Computed values

Formula; Space group; Case; measured; Method; Remark; Enthalpy of formation [eV atom⁻¹]
GdTaO4; P2/c, no. 13; -; -; PBEsol; -; -3.34
Ga3Al3SbP2As3; Cm, no. 8; -; -; PBEsol+D3(BJ); doubtful: it includes the strain energy of another functional's geometry; -0.29
Zn3Ta2O8; C2/c; -; -; MACE-MPA-0 (machine-learned potential); -; -2.36
Na3Bi; P-3c1, no. 165; -; Na3Bi (P63/mmc): formation enthalpy -190.5 kJ/mol; SevenNet-0 (machine-learned potential); -; -0.38
Co3Si; Cmcm, no. 63; -; -; PBEsol; -; -0.39
Co4CuGa5; P4/mmm, no. 123; -; -; PBEsol; -; -0.27
MgBePbGeP4; I-4, no. 82; -; -; r2SCAN; -; -0.24
Pb4CdSeS2Te2; C2/m, no. 12; -; -; r2SCAN+rVV10; doubtful: it includes the strain energy of another functional's geometry; -0.59
Sr2Cu3S2O3; Imm2, no. 44; -; -; r2SCAN; -; -1.27
YZrN2; P4/mmm, no. 123; -; -; PBEsol; -; -1.87
Cd2HgZn2Se5; R3m, no. 160; -; -; LDA; doubtful: it includes the strain energy of another functional's geometry; -0.49
ScTeSe4; C2/m, no. 12; -; -; r2SCAN+D3(BJ); -; -0.73
InGa2As2Sb; Cm, no. 8; -; -; PET-OMat-S (machine-learned potential); -; -0.23
CaAgAu3P2; Amm2, no. 38; -; -; HSE06; doubtful: it includes the strain energy of another functional's geometry; -0.33
hexagonal FeGe; -; -; -; PET-OMat-S (machine-learned potential); -; -0.14
Pd3Pt9Al4; Amm2, no. 38; -; -; PBEsol; -; -0.71
Ta2W2S7Se; Cm, no. 8; -; -; rVV10; -; -0.97
AsSeCl; C2/m, no. 12; isolated sheet, 1 ML; -; PBEsol+D3; -; -0.39
CoAuIn3; P3m1, no. 156; -; -; HSE06; doubtful: it includes the strain energy of another functional's geometry; 0.04
HfZr3Ti2N4; Cm; -; -; PBEsol; -; -1.66
PtTe2; Pnma, no. 62; -; PtTe2 (P-3m1): formation enthalpy -14 kcal/mol (298 K); PBEsol; -; -0.36
Na4CdHgSn2Se8; P-42m, no. 111; -; -; PET-OMAD-S (machine-learned potential); -; -0.66
CaCoF4; I4_1/a, no. 88; -; -; HSE06; -; -3.31
Ni5PtAl2; I4/mmm, no. 139; -; -; PET-OMat-S (machine-learned potential); -; -0.49